- monoclinic MoTa2Se4 in C2/m: r²SCAN density of electronic states g(E) within roughly 0.2 eV on either side of the Fermi level 0.512 states/eV per atom
- tetragonal NaBaCdBi in P4/nmm: LDA density of electronic states g(E) within roughly 0.2 eV on either side of the Fermi level 0.338 states/eV per atom
- hexagonal Y3Pt2Hg3 in P-62m: HSEsol density of electronic states g(E) within roughly 0.2 eV on either side of the Fermi level 0.466 states/eV per atom
- trigonal RuNi3Pt2 in P3m1: r²SCAN density of electronic states g(E) within roughly 0.2 eV on either side of the Fermi level 1.086 states/eV per atom, DOS spin polarization near E_F -37.48 %, highest spin magnetic moment among all atomic sites 0.896 μ_B
- hexagonal URhIn in P-62m: GGA-PBEsol density of electronic states g(E) within roughly 0.2 eV on either side of the Fermi level 1.988 states/eV per atom, DOS spin polarization near E_F 57.83 %, highest spin magnetic moment among all atomic sites 1.710 μ_B
- tetragonal Pt3Cu5 in I-4m2: LDA density of electronic states g(E) within roughly 0.2 eV on either side of the Fermi level 0.534 states/eV per atom
- hexagonal LaNiAs in P63/mmc: rMS-RPBEl density of electronic states g(E) within roughly 0.2 eV on either side of the Fermi level 0.430 states/eV per atom
- orthorhombic HfZr5GaSb2 in Amm2: GGA-PBEsol density of electronic states g(E) within roughly 0.2 eV on either side of the Fermi level 0.344 states/eV per atom
- MnP-type PdSn, ε = +1.6% along [010], all other strain components zero: SOGGA density of electronic states g(E) within roughly 0.2 eV on either side of the Fermi level 0.259 states/eV per atom
- tetragonal Hf4WN4 in I4/m, +1.2% equibiaxial strain in (100): GGA-PBEsol density of electronic states g(E) within roughly 0.2 eV on either side of the Fermi level 0.189 states/eV per atom, E_strained − E_unstrained 5.815 meV/atom, average of the two in-plane principal stresses (tension taken as positive) 6.429 GPa
- orthorhombic MnCu2 in Immm: GGA-PBEsol density of electronic states g(E) within roughly 0.2 eV on either side of the Fermi level 0.412 states/eV per atom, average v_F 5.369 10⁵ m/s, DOS spin polarization near E_F -26.39 %, highest spin magnetic moment among all atomic sites 3.440 μ_B
- tetragonal YNi2P2 in P4/nmm: HSE06 density of electronic states g(E) within roughly 0.2 eV on either side of the Fermi level 0.224 states/eV per atom
- tetragonal Co2NiIn3 in P4/mmm: PBEsol+SOC density of electronic states g(E) within roughly 0.2 eV on either side of the Fermi level 0.562 states/eV per atom, highest spin magnetic moment among all atomic sites 0.583 μ_B, maximum on-site orbital magnetic moment (absolute value) 0.037 μ_B
- monoclinic BaPbAs in P21/m, keeping the BaSbAs lattice: GGA-PBEsol (remark: doubtful) density of electronic states g(E) within roughly 0.2 eV on either side of the Fermi level 0.631 states/eV per atom
- tetragonal La2PdCu in P4/mmm: MS-PBEl density of electronic states g(E) within roughly 0.2 eV on either side of the Fermi level 0.863 states/eV per atom, average v_F 4.459 10⁵ m/s
- hexagonal BaRh3Zn2 in P6/mmm, -1.2% equibiaxial strain in (0001): OFR2 (remark: doubtful: the average over energy may be far from the value at the Fermi level itself, and can even change the other way) density of electronic states g(E) within roughly 0.2 eV on either side of the Fermi level 1.098 states/eV per atom